compound	symmetry	system	functional	remark	result
ZrTe	P-6m2	-	GGA-PBEsol	doubtful	electronic density of states near the Fermi level (within about 0.2 eV) 0.165 states/eV per atom
Al2NiNb	I-4m2	(100) surface plane, slab thickness = 7.5 Å	GGA-PBE	-	electronic density of states near the Fermi level (within about 0.2 eV) 0.894 states/eV per atom
Zr2CN	P4/mmm	(110) surface, 11.6 Å film	GGA-PBEsol	-	electronic density of states near the Fermi level (within about 0.2 eV) 0.244 states/eV per atom
Zn2NiPt	-	(110)-cut slab, t_film ≈ 9 Å, surface ∥ parent {101}_tet	GGA-PBEsol	-	electronic density of states near the Fermi level (within about 0.2 eV) 0.395 states/eV per atom
Ni2MgSn	Fm-3m	(110) surface, 12.9 Å film	PBE+rVV10L	-	electronic density of states near the Fermi level (within about 0.2 eV) 0.505 states/eV per atom
VSi	Amm2	(010) surface plane, slab thickness = 6.0 Å	revPBE	-	electronic density of states near the Fermi level (within about 0.2 eV) 0.702 states/eV per atom
Al2In	P-3m1	(10-10) surface plane, slab thickness = 13.3 Å	GGA-PBEsol	-	electronic density of states near the Fermi level (within about 0.2 eV) 0.434 states/eV per atom
EuTe	Fm-3m	(001) surface plane, slab thickness = 15.9 Å	DFT-LDA	doubtful	electronic density of states near the Fermi level (within about 0.2 eV) 0.643 states/eV per atom; spin polarization near the Fermi level 81.51 %
AgInCuSn	Pmn21	(100) surface, 6.2 Å film	GGA-PBEsol	doubtful	electronic density of states near the Fermi level (within about 0.2 eV) 0.444 states/eV per atom
2H-TaS2	P63/mmc	freestanding sheet, thickness of 5 layers	GGA-PBE	-	electronic density of states near the Fermi level (within about 0.2 eV) 0.745 states/eV per atom
Sn4Ni3	C2/m	(110) surface plane, slab thickness = 11.6 Å	DFT-LDA	-	electronic density of states near the Fermi level (within about 0.2 eV) 0.651 states/eV per atom
FeB-type LaSi	Pnma	(010) surface plane, slab thickness = 5.9 Å	GGA-PBEsol	-	electronic density of states near the Fermi level (within about 0.2 eV) 1.075 states/eV per atom
In2AsBi	P4mm	-	DFT-LDA	-	electronic density of states near the Fermi level (within about 0.2 eV) 0.275 states/eV per atom; mean Fermi speed 5.400 10⁵ m/s
Zr2PdZn	P4/mmm	-	GGA-PBEsol	-	electronic density of states near the Fermi level (within about 0.2 eV) 0.820 states/eV per atom; mean Fermi speed 3.506 10⁵ m/s
VNbN2	P-6m2	-	DFT-LDA	-	electronic density of states near the Fermi level (within about 0.2 eV) 0.318 states/eV per atom; mean Fermi speed 3.247 10⁵ m/s
Sb	-	(10-11) film, about 11 Å thick, with Bi for the outermost Sb	GGA-PBE	doubtful: a label or description may not fit the structure that was computed	electronic density of states near the Fermi level (within about 0.2 eV) 0.121 states/eV per atom
Ta2CS	-	(11-20) film, about 8 Å thick (on the ordered crystal's own axes), with Si for the outermost C	r²SCAN+SOC	-	electronic density of states near the Fermi level (within about 0.2 eV) 0.490 states/eV per atom
ordered Hf0.5Zr0.5	P-6m2	(11-20) surface plane, slab thickness = 7.9 Å	GGA-PBEsol	doubtful	electronic density of states near the Fermi level (within about 0.2 eV) 0.934 states/eV per atom
Ni2BaAs2	C2/m	-	GGA-PBEsol	-	electronic density of states near the Fermi level (within about 0.2 eV) 0.731 states/eV per atom
NiPt	C2/m	(100) surface, 17.4 Å film	GGA-PBE	-	electronic density of states near the Fermi level (within about 0.2 eV) 1.550 states/eV per atom; spin polarization near the Fermi level -63.49 %; maximum spin magnetic moment on a single atom 0.857 μB
W2VSi6	C2/m	-	GGA-PBE	-	electronic density of states near the Fermi level (within about 0.2 eV) 0.317 states/eV per atom
NiPtTi2Si2	Pmn21	(100) surface plane, slab thickness = 7.4 Å	GGA-PBEsol	-	electronic density of states near the Fermi level (within about 0.2 eV) 0.813 states/eV per atom
Ta2AsP	Imm2	(100) surface, 10.1 Å film	GGA-PBEsol	-	electronic density of states near the Fermi level (within about 0.2 eV) 0.448 states/eV per atom
β-NiS	-	(11-20) surface plane, slab thickness = 14.1 Å	GGA-PBEsol	-	electronic density of states near the Fermi level (within about 0.2 eV) 0.424 states/eV per atom